tetragonal AgBe2GaSe4 (#121); DFT-PBEsol; average electron effective mass: 0.17 m₀
monoclinic AsBr4Sb3Te4 (#8); DFT (LDA) (remark: doubtful); average electron effective mass: 0.21 m₀
AgMg2GaS4 (I-42m); mTASK; average electron effective mass: 0.32 m₀
Ba2SrSb2 (P-3m1); vdW-DF-cx; average electron effective mass: 0.18 m₀
SrV2PdSe8 (P-3); r2SCAN+D3(BJ); average electron effective mass: 0.55 m₀
monoclinic AlInN4Sc2 (#10); MN15-L; average electron effective mass: 0.48 m₀
monoclinic Ag3F7Sn (#8); DFT (LDA); average electron effective mass: 0.45 m₀
monoclinic Ge4Mg3O12Zn (#5); rMS-RPBEl; average electron effective mass: 0.34 m₀
In2TeS (Pmn21); DFT (LDA); average electron effective mass: 0.16 m₀
rhombohedral Al2B3P2Sb3 (#160); rMS-RPBEl; average electron effective mass: 0.35 m₀
LuAlBr4Cl2 (C2); r2SCAN+D3(BJ)-ATM+SOC (remark: doubtful); average electron effective mass: 0.81 m₀
monoclinic Ba3MoO6 (#12); DFT-PBEsol; average electron effective mass: 0.81 m₀
MgHgZn2Se4 (P3m1); DFT-r2SCAN; average electron effective mass: 0.11 m₀
AgZnAlTe3 (Cm); DFT-r2SCAN; average electron effective mass: 0.14 m₀
CsTiO6Cl (P312); DFT-r2SCAN; average electron effective mass: 0.86 m₀
tetragonal BaLiNaO4Sn (#82); r2SCAN+D3(BJ); average electron effective mass: 0.44 m₀